Computed values

(0001) surface of fluorinated α-Al2O3, 10.2 F atoms/nm², ligand transfer F* + Zn(CH3)2 → CH3* + ZnF(CH3), which hands CH3 to a top Al atom (originally bonded to 2 O and 2 F), 1.37 nm² surface cell by transition-state theory on RPBE//r²SCAN+rVV10 (remark: r2SCAN+rVV10 missed its lab check on barriers; the products lie above the transition state; the starting site has a lower form) → log10 of the rate of passing over the activation barrier in s⁻¹ per available site, gas reactant at 1 Torr, 150 °C -4.8, log10 of the rate of passing over the activation barrier in s⁻¹ per available site, gas reactant at 1 Torr, 250 °C -3.7, log10 of the rate of passing over the activation barrier in s⁻¹ per available site, gas reactant at 1 Torr, 350 °C -3.0